## 4H-silicon carbide, substitutional Y on the C site (YC), polytype 4H, site C(k), defect charge +3, Y off-site after relaxation, similar to interstitial + adjacent vacancy
DFT (r2SCAN) results
d(Y–Si) for the 3rd–4th closest Si atoms among the neighbours of Y and of its original site: 2.75 Å
Y–Si bond-stretching force constant (3rd to 4th closest Si atoms among the neighbours of Y and of its original site): 6.5 eV/Å²